Calculated properties

Task: estimate the r2SCAN result for MgTiRhTl in F-43m.
Answer: electron effective mass 1.25 m_e

Task: estimate the HISS result for Hg3ZnSe3Te in No. 6.
Answer: electron effective mass 0.05 m_e

Task: estimate the r2SCAN result for MgGeN2O8 in C2/m.
Answer: electron effective mass 0.50 m_e

Task: estimate the optB86b-vdW result for AgRbBi2S4 in No. 5.
Answer: electron effective mass 0.40 m_e

Q: What does r2SCAN give for Na2InI3 in No. 71 (remark: doubtful)?
A: The electron effective mass is 0.45 m_e.

Task: estimate the r2SCAN result for BaSrPCl in No. 160.
Answer: electron effective mass 0.49 m_e

Task: estimate the TASK result for BiSbO3 in No. 33.
Answer: electron effective mass 0.55 m_e

Q: What does HLE17 give for MgBePH in No. 156?
A: The electron effective mass is 0.35 m_e.